Calculated properties

A Zn atom (bonded to 2 O of the surface) of the adsorbed product of the step O-H* + O-ZnEt* → (O)2Zn* + C2H6 (earlier: ZnEt2 binds at O-H and loses Et as C2H6) on hydroxylated monoclinic HfO₂(1̄11) surface (2.3 terminal OH/nm², 2.3 bridging OH/nm²) (adsorbed at an areal density of 0.76/nm²) was studied in r2SCAN ΔSCF on r2SCAN+rVV10 geometries (remark: its lab check passed, but had no case like this; its calibration, in a metal, may not carry over; the product may have lower forms), where its core-level Zn 2p3/2 binding energy (from the vacuum level of the adsorbate-free surface, calibrated to one measured line) equals 1027.99 eV.